GaS, two-dimensional crystal, two layers, parallel, S over Ga
functional: HSE06@PBE
ionization potential: 6.4 eV

TaS₂, two-dimensional crystal, two layers, turned 180°, S over a hollow
functional: r²SCAN
WF: 6.1 eV